First-principles data

CuGaOS(0 0 1) slab in P2_1/c, no. 14, 5.9 Å film
functional: r2SCAN+SOC
remark: doubtful: it includes the strain energy of another functional's geometry
γ_surf: 0.68 J m⁻²

ordered Cd0.8Hg0.2Te0.2S0.2Se0.6 in Pm, no. 6
functional: HSE06
remark: doubtful: it includes the strain energy of another functional's geometry
mixing energy relative to Cd4HgS2Se3 and Cd4HgTe2Se3 in the R3m structure: 0.798 meV/atom

anti-CdI2-type Ti2O, lead on the titanium site, 1 in 18
functional: PBEsol
substitution energy: 3.45 eV

Pd4NiCuSn2 in Pmmm, no. 47, silver on the nickel site, 1 in 4
functional: r2SCAN
unit-cell edge length a: 3.933 Å
cell length b: 4.022 Å
unit cell dimension c: 7.774 Å
⟨dNN⟩ (dopant site, 12-fold coordination): 2.807 Å
per-atom volume change ΔV/V0: 1.730 %

Cd4Hg3S6Se in Cm, no. 8, gallium on the cadmium site (site 4 of 4), 12.5% Ga
functional: AK13
calculated widest band gap in the vicinity of the Fermi level: 1.197 eV
calculated ε(lowest unoccupied) − ε(highest occupied): 0.000 eV

Ba6IrO2 in C2/m
functional: PBEsol
near-Fermi-level density of states (DOS, window half-width ≈ 0.2 eV): 0.702 states/eV per atom
VRH shear modulus G: 6.59 GPa
E_VRH: 16.66 GPa
Poisson's ratio (Voigt–Reuss–Hill average): 0.265
polycrystalline P-wave velocity: 2.116 km/s
polycrystalline transverse sound velocity: 1.196 km/s

ordered SnS0.25Se1.75 in Cm, no. 8, 2D sheet, 1 layer
functional: PBEsol
remark: doubtful
E_vac − E_VBM: 6.02 eV

CrGaSe3 in Cmc2_1, no. 36
functional: vdW-DF2
hole conductivity effective mass (directional harmonic mean): 0.560 m_0
largest atomic spin magnetic moment: 2.983 μB

NbRhP in Pnma, no. 62, neutral niobium vacancy, 24-atom cell
functional: MVS
near-Fermi-level density of states (DOS, window half-width ≈ 0.4 eV): 0.492 states/eV per atom

Zr3Ta2AlC2 in P3m1, no. 156
functional: SevenNet-0 (machine-learned potential)
remark: without LO-TO splitting
maximum zone-center phonon frequency (no LO-TO splitting): 550 cm-1

C15 TaV2 in Fd-3m, no. 227
functional: PBEsol+DMFT
long-time d-shell moment in the paramagnet (maximum over sites): 0.207 μB
maximum equal-time d-shell moment: 1.869 μB
m*/m_band: 1.163

Co3Zn(11-20) slab in P-6m2, no. 187, 7.5 Å film
functional: r2SCAN
γ_surf: 2.01 J m⁻²